Compound; Theory; Remark; Segregation energy referenced to the solute's lowest-energy site in bulk Cu (negative values favor segregation) [eV]
intergranular diffusion of Ga along the Σ5 (310)[001] symmetrical tilt boundary in fcc Cu; r²SCAN; this method missed its lab check; -0.19